{"formula": "wurtzite ZnO(10-10) face after fluorination to 11.9 F atoms per nm²", "case": "surface Zn atom (bonded to 2 F and 2 O, and to O of the adsorbate; 1.0 Å below the adsorbate-free surface's top heavy atom) beside reacted hexafluoroacetylacetone (enol) (split into C5HF6O2 (on Zn) and H (on O)), coverage 0.75 per nm²", "xc": "r²SCAN on r²SCAN+rVV10 geometries", "remark": "the surface is metastable, as it has a lower form; other products may be lower", "Bader charge of Zn (ground state) [e]": 1.43, "Bader charge of Zn (with the core hole, counting its charge) [e]": 2.02}